DFT results

amorphous SiO2 with 4.1 OH/nm², reaction O-H* + Ru(PhEt)(Et-chd) → O-Ru(PhEt)(Et-chd·H)* (Ru(PhEt)(Et-chd) = (1-ethyl-1,4-cyclohexadiene)(ethylbenzene)ruthenium) at a full inhibitor layer of bis(dimethylamino)dimethylsilane (bound by SiMe2(NMe2)2 + H* → SiC4H12N* + C2H7N; 2.1 per nm²), at a gas pressure of 10 Pa, in a 1.45 nm² simulation cell by transition-state theory on optB88-vdW//r2SCAN+rVV10 (remark: not checked against measurements; a structure isn't fully relaxed; from a constrained structure, not a true saddle; includes a rearrangement of the surface; one patch of a glass that a learned potential made; the slab has a lower form; with estimated vibrations) => log10 of the rate constant of the reaction from the adsorbed state in s⁻¹ (250 °C) -26.3
bare Ru(0001), reaction [C2H3O2]* + Ta(NMe2)5 → NMe2* + [C2H3O2]Ta(NMe2)4* (Ta(NMe2)5 = pentakis(dimethylamido)tantalum) at a full inhibitor layer of acetic acid (bound by AcOH → C2H3O2* + ½ H2; 7.6 per nm²), 1.57 nm² cell, gas at 10 Pa by transition-state theory on optB88-vdW//r2SCAN+rVV10 (remark: not checked against measurements; a surface atom is drawn up, over an unknown barrier; from a constrained structure, not a true saddle; with estimated vibrations) => log10 of the rate constant of the reaction from the adsorbed state in s⁻¹ (250 °C) -55.6
non-crystalline Si3N4 with 4.3 surface NH2 and 4.3 surface NH per square nanometer, reaction RuO4 → RuO4* (in which the surface's Si-N bond parts) at a full inhibitor layer of butyltrihydroxysilane (bound by Si(nBu)(OH)3 + NH2* → SiC4H11O3* + NH3; 3.4 per nm²), at a gas pressure of 10 Pa, in a 1.16 nm² simulation cell by transition-state theory on rev-vdW-DF2//r2SCAN+rVV10 (remark: not checked against measurements; a structure isn't fully relaxed; from a constrained structure, not a true saddle; its edge-sharing tetrahedra may be unusually reactive; its electronic state is in doubt; one patch of a glass that a learned potential made; the slab has a lower form; with estimated vibrations) => log10 of the rate constant of the reaction from the adsorbed state in s⁻¹ (250 °C) -19.9
bare W(110), reaction Hf(NEtMe)4 → Hf(NEtMe)3* + NEtMe* (Hf(NEtMe)4 = tetrakis(ethylmethylamido)hafnium) at a full inhibitor layer of trimethoxy(propyl)silane (bound by Si(nPr)(OMe)3 → SiC5H13O2* + CH2O* + ½ H2; 2.0 per nm²), 1.48 nm² cell, gas at 10 Pa by transition-state theory on optB88-vdW//r2SCAN+rVV10 (remark: not checked against measurements; from a constrained structure, not a true saddle; the inhibitors move aside, over an unknown barrier; with estimated vibrations) => log10 of the rate constant of the reaction from the adsorbed state in s⁻¹ (250 °C) -30.1
amorphous HfO2 with 6.7 OH/nm², reaction O-H* + HfCp2Me2 → O-Hf(C5H5)Me2* + CpH (HfCp2Me2 = bis(cyclopentadienyl)dimethylhafnium), at a gas pressure of 10 Pa, in a 1.19 nm² simulation cell by transition-state theory on rev-vdW-DF2//r2SCAN+rVV10 (remark: this method missed its lab check on sticking probabilities; one patch of a glass that a learned potential made; with estimated vibrations) => log10 of the rate constant of the reaction from the adsorbed state in s⁻¹ (250 °C) -0.5
amorphous Al2O3 with 7.2 OH/nm², reaction O-H* + MoO2Cl2 → O-MoO2Cl* + HCl at a full inhibitor layer of butylphosphonic acid (bound by BuPO3H2 + OH* → PC4H10O3* + H2O; 5.4 per nm²), at a gas pressure of 10 Pa, in a 1.11 nm² simulation cell by transition-state theory on optB88-vdW//r2SCAN+rVV10 (remark: not checked against measurements; from a constrained structure, not a true saddle; one patch of a glass that a learned potential made; the reference layer relaxed to a lower form; the slab has a lower form; with estimated vibrations) => log10 of the rate constant of the reaction from the adsorbed state in s⁻¹ (400 °C) -31.8